Computed values

gaseous N2, 10 Pa partial pressure, N2 buffer gas at 100 Pa
functional: unimolecular rate theory on ωB97M-V//PBE0-D3(BJ)
remark: this method missed its lab check on main-group rates; unsure, as CCSD(T) disagrees
log10 of an upper bound on the total one-step unimolecular decomposition rate in s⁻¹ (100 °C): -126.0
log10 of an upper bound on the total one-step unimolecular decomposition rate in s⁻¹ (200 °C): -98.0
log10 of an upper bound on the total one-step unimolecular decomposition rate in s⁻¹ (300 °C): -79.8
log10 of an upper bound on the total one-step unimolecular decomposition rate in s⁻¹ (400 °C): -67.0

4H-SiC, P-P pair (P_C–P_Si), 4H polytype, charge 0, on the C site with 4 Si at 1.88 to 1.90 Å and the Si site with 4 C at 1.88 to 1.89 Å, atom: C with 1 P at 1.81 Å and 3 Si at 1.89 to 1.90 Å, 1.8 Å from the defect
functional: HSE06 ΔSCF on r2SCAN geometries
remark: such values missed their lab check
core-level C 1s binding-energy shift (relative to the same site in the perfect crystal): 0.29 eV
core-level C 1s binding-energy shift (relative to the mean over C's sites in the perfect crystal): 0.27 eV

H-terminated Si(110) (apart from the reaction site), band of the scissor of SiH2 bonded to C and Si (one mode per cell) at the reacting site before the step SiH2CH3* → SiH* + CH4(g) (at two bonded surface atoms (Si-SiH2CH3 and Si-H)), lateral cell size 1.3 nm²
functional: DFT (PBEsol)
harmonic wavenumber: 878 cm-1

Lu8Te in P-62m, after r2SCAN structural relaxation
functional: HSE06 + Boltzmann transport with a constant mean free path
remark: not checked against measurements
transverse orbital magnetoresistance Δρ/ρ (averaged over three axes, with field times mean free path at 100 T nm): 1.8 %
transverse orbital magnetoresistance Δρ/ρ (averaged over three axes, with field times mean free path at 1000 T nm): 61 %
longitudinal orbital magnetoresistance Δρ/ρ (averaged over three axes, with field times mean free path at 100 T nm): 0.80 %
longitudinal orbital magnetoresistance Δρ/ρ (averaged over three axes, with field times mean free path at 1000 T nm): 21 %

aqueous cleavage of the B-O bond of [B(OH)F2-OSiH3]⁻ (a cluster model of borosilicate glass) by HF, 3 more waters included explicitly, 1 mol dm⁻³ etchant, proceeds dissociatively
functional: ωB97M-V/SMD//B3LYP-D4
remark: this method missed its lab check; the change with temperature is unreliable; rough, as its top isn't a saddle
Gibbs energy barrier at 80 °C (largest rise from the reactants or any minimum reached first): 81.9 kJ/mol
log10 of the Eyring rate per bond in s⁻¹ (80 °C, 1 mol/L of etchant): 0.8

regular Zn-O bonding site near the all-amorphous interface of HfO2 on InGa3Zn2O8, 0.3 Å into the amorphous HfO2 from interface 1, total charge 0, reaction: Zn-O + H2O → Zn-OH + H-O
functional: HISS
remark: one path at one site in one model; an end point may not be fully relaxed; not checked against measurements
energy of the initial state relative to the neutral site alone and H2O in the gas: -0.09 eV
energy of the transition state relative to the neutral site alone and H2O in the gas: 1.11 eV

V_O containing one H in amorphous In_1Ga_2Zn_1O_x, site mean, EF set to the CBM, μ values = ½E(O2) and ½E(H2)
functional: HISS
remark: a learned potential made the glass; not checked against measurements; some of its traps are shallow in r2SCAN, and may ionise in a larger cell
formation energy (charge -1): 4.38 eV

CHNH2* → NH2* + CH* on Mo(110)
functional: rev-vdW-DF2
C-N distance in the transition state (breaking bond): 1.93 Å
magnitude of the transition state's imaginary frequency (rigid slab): 491 cm-1
net Bader charge on the adsorbate in the transition state: -0.91 e
zero-point correction to the forward barrier: -0.08 eV

α-cristobalite SiO2(101) surface with 4.9 single silanol groups per nm², band of the C-C stretch of CH bonded to two C and Hf (mixed with the rock of CH3 bonded to N; skeletal bend at Hf bonded to five C, two N and O; the lower in wavenumber of 2 such; one mode per cell) at the reacting site before the step O-Hf(C5H5)(NMe2)2* → O-HfH(C5H5)(NMe2)* + MeN=CH2 (earlier: HfCp(NMe2)3 binds at O-H and loses NMe2 as HNMe2), lateral cell size 1.6 nm²
functional: DFT (PBEsol)
remark: such values missed their lab check in r2SCAN+rVV10
harmonic wavenumber: 1135 cm-1

Zn and Ti co-doped wurtzite GaN (8.33% and 8.33% of cation sites, respectively), (0001) thin film under 0% biaxial strain, one quasirandom Ga40Zn4Ti4N48 supercell
functional: DFT (PBEsol)
remark: not checked against measurements
longitudinal sound speed along c at open circuit: 7.64 km/s

hydroxyl-covered (0001) face of alpha-Al2O3 bearing 15.3 bridged OH groups per square nanometre, surface O atom (bonded to H and 2 Al, and to Ti of the adsorbate; donating 2 H bonds to O; level with the adsorbate-free surface's top heavy atom; one of 3 alike) beside intact adsorbed TiBr4, adsorbed at an areal density of 0.73/nm²
functional: r2SCAN+rVV10
bond length O-H: 0.98 Å
shortest bond length O-Al: 1.90 Å
longest bond length O-Al: 1.99 Å
bond length O-Ti (to the adsorbate): 2.17 Å
shortest hydrogen-bond length from H to its acceptor (donated to O): 2.02 Å

aqueous-phase [TeCl4(H2O)2], octahedral, S = 0
functional: B3LYP-D4/C-PCM with no outer waters
shortest bond length from Te to Cl: 2.417 Å
longest bond length from Te to Cl: 2.571 Å
shortest bond length from Te to water: 2.572 Å
longest bond length from Te to water: 2.590 Å